amorphous InGaZnO4 (cooled at 3 K/ps), O atom (bonded to 1 In and 2 Ga; 3.20 Å from the defect) at an O vacancy (charge +2; the missing O was bonded to 3 In; nearest metals In at 1.9 Å, In at 2.3 Å, In at 2.3 Å, Ga at 3.0 Å and Ga at 3.5 Å) | HSE06 on r2SCAN geometries (remark: such values missed their lab check; a learned potential made the glass) | ¹⁷O C_Q: 5.39 MHz